- Ba3MoO6 (barium molybdenum oxide) [C2/m], (010) in-plane biaxial strain of +2%, no out-of-plane cell relaxation: PET-MAD-S 1.6 (machine-learned potential) energy relative to the unstrained cell 9.319 meV/atom, mean in-plane stress, positive in tension 4.162 GPa